First-principles data

| compound | space group | case | functional | remark | result |
|---|---|---|---|---|---|
| Zr<sub>3</sub>S<sub>5</sub>Te | #156 | - | HSE06 hybrid DFT | - | computed band gap 0.00 eV |
| Fr2BaCl4 | I4/mmm | - | HSE06 hybrid DFT | - | computed E<sub>g</sub>^dir 5.625 eV |
| W<sub>3</sub>Ta | #40 | - | r2SCAN meta-GGA | doubtful | density of states within about 0.2 eV of the Fermi energy 0.655 states/eV per atom |
| B19 VPt | #51 | +0.8% uniaxial strain along [010] | r2SCAN meta-GGA | - | minimum optical phonon frequency ω<sub>min</sub> at the Γ point (imaginary modes negative) 73.27 cm^-1 |
| Ag<sub>4</sub>SrSb<sub>2</sub> | #166 | - | HISS | - | computed band gap 0.00 eV |
| InAl3N2As2 | P3m1 | - | PBEsol+D3(BJ) | doubtful: it includes the strain energy of another functional's geometry | E<sub>f</sub> -0.30 eV/atom |
| Li2MgH4 | I4/mmm | - | DFT (PBEsol) | - | E<sub>f</sub> -0.20 eV/atom |
| Tl<sub>3</sub>In<sub>2</sub>Cl<sub>2</sub>Br<sub>3</sub> | #8 | - | HSE06 hybrid DFT | - | minimum optical phonon frequency ω<sub>min</sub> at the Γ point (imaginary modes negative) 23.86 cm^-1 |